Calculations on SiGe$_5$Sb$_8$ (space group Pm) with LAK (remark: doubtful: it includes the strain energy of another functional's geometry) yield a heat of formation of 0.35 eV/atom.

Calculations on CoCuAl$_2$ (space group P4/mmm) with DFT (PBEsol) yield a heat of formation of -0.42 eV/atom.

With vdW-DF-C09, we obtain for Al2TeSe (space group R3m) a heat of formation of -0.51 eV/atom.

Calculations on NbOsCo3Cu3 (space group P-4m2) with DFT (PBE) (remark: doubtful: it includes the strain energy of another functional's geometry) yield a heat of formation of 0.26 eV/atom.